Rb2TiF6 (P-3m1): calculated and measured properties

Density: calculated: r2SCAN+U+rVV10 3.96 g/cm³; GGA-PBE 3.54 g/cm³; r²SCAN 3.84 g/cm³; r2SCAN+rVV10 3.97 g/cm³; r2SCAN+U 3.83 g/cm³ | experiment: 3.6 g/cm³